## MgYAlSn2 (P3m1)
PET-OMat-S (machine-learned potential) results
formation energy: -0.32 eV/atom